When PbPt₂GaAl₃O₁₁ (#186) is calculated with r²SCAN, the magnetic moment per atom is 0.00 μB per atom.